crystal  case  functional  remark  result
amorphous TiB2 with one added Zr atom  relaxed from the largest voids, site-averaged  RPBE on r2SCAN geometries  not checked against measurements; a learned potential made the glass; the glass settled further at some sites; an estimate, as the glass settled further at some sites  dissolution energy relative to bulk Zr -1.30 eV
an extra Co atom in amorphous GeS2  charge +2, Fermi level at mid-gap, mean over cells' lowest sites  HSE06 on r2SCAN geometries  not checked against measurements; a learned potential made the glass; the guest binds to a flaw of the glass in some cells  solution energy with a gas-phase Co atom as reference -2.53 eV